DFT results

Within r²SCAN, Pt3La [No. 166] is found to have a free-carrier plasma energy without interband screening of 2.78 eV, a minimum unscreened plasma energy over polarizations of 2.31 eV, a lowest-energy plasmon of 11.78 eV, a plasmonic figure of merit −ε′/ε″ at 633 nm of 0.08, an α_s (opaque sample) of 40 % and a T_lum (film thickness 10 nm) of 20 %.